FeNi2Au (space group R-3m) was studied in PBEsol, where its DOS within ~0.2 eV of EF equals 0.906 states/eV per atom, its ⟨vF⟩ equals 3.645 10⁵ m/s, its spin polarization near the Fermi level equals -63.21 %, its largest single-site spin moment (m_max) equals 2.707 μB and its M_orb for the most magnetic atomic species equals 0.060 μB.